Computed values

rhombohedral In5Sb4Bi in R3m, under biaxial strain of +1.6% in the (0001) plane
functional: PBE+D3(BJ)
volume: 36.8 Å³ per atom

Ba2H3NO6 in P-62m, on the lattice of Sr2H3NO6
functional: TASK
calculated smallest direct gap: 2.879 eV

orthorhombic GaSc3N4 in Pmm2, under 4 GPa pressure
functional: PBE
mean electronic relative permittivity: 7.519
long-wavelength refractive index (mean over directions): 2.742

Al4P2BiSb in Pmm2, +1.2% uniaxial strain along [010]
functional: PBEsol
lowest optical phonon at the zone centre (negative if imaginary): 44.23 cm⁻¹